{"formula": "cubic gallium arsenide", "case": "Ga_As, charge +1, spin 3/2, about Td symmetry, nucleus: As with 4 Ga at 2.44 to 2.47 Å, 4.03 Å from the atom with the most spin, mean of 12 alike", "xc": "HSE", "remark": "the ground state is unsure; the isotropic part lacks core polarization; in a test radical the isotropic part was over 25% off the all-electron value", "⁷⁵As principal hyperfine coupling constant of smallest magnitude [MHz]": 2.27, "principal HFCC A(⁷⁵As), intermediate in magnitude [MHz]": 2.58, "arsenic-75 hyperfine tensor eigenvalue with the largest absolute value [MHz]": 23.3}